Computed values

gas-phase reaction HCl + cyclo[NHSiH2NHSiH2] → NH2SiH2NHSiH2Cl, second reactant: a molecular model of a silazane ring of two Si; surface modeled: silicon nitride by ωB97X-D3(BJ) (remark: a structure keeps a stray imaginary mode) => ΔS of reaction at 1 bar and 298 K -110.6 J/(mol K), ΔZPE of reaction 15.9 kJ mol⁻¹
WO2Cl2 + BH3 → WH(O)2Cl + BH2Cl (gas-phase ligand exchange) by ωB97X-D3(BJ) => ΔS of reaction at 1 bar and 298 K 23.2 J/(mol K), ΔZPE of reaction 2.2 kJ mol⁻¹
HfF4 + Al(CH3)2Cl → HfClF3 + Al(CH3)2F (gas-phase ligand exchange) by ωB97X-D3(BJ) => ΔS of reaction at 1 bar and 298 K 13.9 J/(mol K), ΔZPE of reaction 0.1 kJ mol⁻¹
reaction of NbI5 with SiH4 to form Nb(SiH3)I4 and HI in the gas phase by ωB97X-D3(BJ) => ΔS of reaction at 1 bar and 298 K 15.7 J/(mol K), ΔZPE of reaction -2.5 kJ mol⁻¹
gas-phase ligand exchange Ti(N(CH3)2)2Cl2 + AlH3 → TiH(N(CH3)2)Cl2 + AlH2(N(CH3)2) by ωB97X-D3(BJ) => ΔS of reaction at 1 bar and 298 K 22.6 J/(mol K), ΔZPE of reaction 5.1 kJ mol⁻¹
vapor-phase addition reaction between Ta((CH3)3CN)(N(CH3)2)3 and H2O that yields Ta((CH3)3CNH)(N(CH3)2)3(OH) by ωB97X-D3(BJ) => ΔS of reaction at 1 bar and 298 K -149.2 J/(mol K), ΔZPE of reaction 10.2 kJ mol⁻¹
the gas-phase insertion SiHCl3 + SiF2 → SiHF2SiCl3 by ωB97X-D3(BJ) => ΔS of reaction at 1 bar and 298 K -155.3 J/(mol K), ΔZPE of reaction 6.3 kJ mol⁻¹
protonolysis reaction Al(CH3)2Cl(g) + HI(g) → Al(CH3)ClI(g) + CH4(g) by ωB97X-D3(BJ) => ΔS of reaction at 1 bar and 298 K -2.1 J/(mol K), ΔZPE of reaction 13.1 kJ mol⁻¹